Computed values

Compound	System	Functional	Remark	Ground-state Bader charge of F [e]	Peak-to-peak variation of the initial-state fluorine 1s shift among like atoms [eV]
Ru(0001) slab with an ordered (2×2) overlayer of O adatoms in threefold hcp positions (¼ monolayer)	F atom (in F3S, which has no bond to the surface; bonded to S; one of 3 alike) of reacted SF6 (split into F3S (with no bond to the surface) and 3 × F (on Ru)), surface concentration Γ = 0.99 nm⁻²	r2SCAN on r2SCAN+rVV10 geometries	other products may be lower	-0.66	0.49